First-principles data

barium zirconium titanium oxide (Ba2ZrTiO6) [No. 123], +2.25% [001]/[100] shear strain / PBE / orientationally averaged effective hole mass (harmonic average): 1.216 m_0
yttrium scandium indium nitride (YSc2InN4) [No. 10], -0.5% uniaxial deformation along [001] / PBEsol / orientationally averaged effective hole mass (harmonic average): 0.389 m_0 / strain-induced change in total energy: 0.310 meV atom⁻¹ / uniaxial stress (tension positive): -1.719 GPa